With r2SCAN, we obtain for orthorhombic SrMgAl2Sn intermetallic (Imm2) an ω_p of 3.05 eV, a √⟨v_F²⟩ of 5.50 ×10⁵ m/s, a ρλ of 31.2 ×10⁻¹⁶ Ω m², a smallest principal plasma frequency of 2.58 eV, a Drude plasma energy (maximum over directions) of 3.48 eV and a figure of merit ρλ along the optimal transport axis of 26.0 ×10⁻¹⁶ Ω m².

With r2SCAN, we obtain for orthorhombic La3Au4Ga4 intermetallic (Immm) an ω_p of 4.02 eV, a √⟨v_F²⟩ of 4.75 ×10⁵ m/s, a ρλ of 15.3 ×10⁻¹⁶ Ω m², a smallest principal plasma frequency of 2.80 eV, a Drude plasma energy (maximum over directions) of 4.65 eV and a figure of merit ρλ along the optimal transport axis of 11.0 ×10⁻¹⁶ Ω m².

With r2SCAN, we obtain for tetragonal Ti3AuIn2 intermetallic (P4/mmm) an ω_p of 3.43 eV, a √⟨v_F²⟩ of 4.37 ×10⁵ m/s, a ρλ of 20.1 ×10⁻¹⁶ Ω m², a smallest principal plasma frequency of 1.42 eV, a Drude plasma energy (maximum over directions) of 4.08 eV and a figure of merit ρλ along the optimal transport axis of 14.5 ×10⁻¹⁶ Ω m².

With r2SCAN, we obtain for tetragonal Ti9NbAl2 intermetallic (P4/mmm) an ω_p of 2.42 eV, a √⟨v_F²⟩ of 1.82 ×10⁵ m/s, a ρλ of 16.9 ×10⁻¹⁶ Ω m², a smallest principal plasma frequency of 2.32 eV, a Drude plasma energy (maximum over directions) of 2.46 eV and a figure of merit ρλ along the optimal transport axis of 16.4 ×10⁻¹⁶ Ω m².